Q: What does rev-vdW-DF2 give for a 4-atom Mg cluster on bare Ge(100), with buckled dimers (p(2×2)) (lowest form found, unreacted with the surface) (remark: the same calculation in r2SCAN+rVV10 missed its lab check; may include a change of the surface itself; an atom lies within the surface; the flat form isn't level)?
A: The detachment energy of one atom to an isolated adatom is 0.11 eV.